Simulation summary

- wurtzite GaN with Yb on 4.17% of the cation sites, stress-free, one quasi-random Ga46Yb2N48 cell: r²SCAN+rVV10 (remark: not checked against measurements) ε⊥(0) relative to c at fixed strain 9.72, clamped static relative permittivity along the c axis 10.81
- wurtzite GaN with Si on 12.5% of the cation sites and compensating vacancies on 4.17% of the cation sites, stress-free, one quasi-random Ga40Si6N48 cell: hybrid DFT (HSE06) (remark: not checked against measurements) ε⊥(0) relative to c at fixed strain 9.29, clamped static relative permittivity along the c axis 10.29
- ZnO (wurtzite), Na content 4.17% and Ga content 4.17% of cation sites, stress-free, one quasi-random Zn44Na2Ga2O48 cell: DFT (PBEsol) (remark: not checked against measurements) ε⊥(0) relative to c at fixed strain 9.79, clamped static relative permittivity along the c axis 10.68
- wurtzite AlN doped with Zr (6.25% of cation sites), charge-compensated by cation vacancies (2.08% of cation sites), (0001) film at +1% biaxial strain, one quasi-random Al44Zr3N48 cell: DFT (r2SCAN) (remark: not checked against measurements) ε⊥(0) relative to c at fixed strain 8.53, clamped static relative permittivity along the c axis 11.85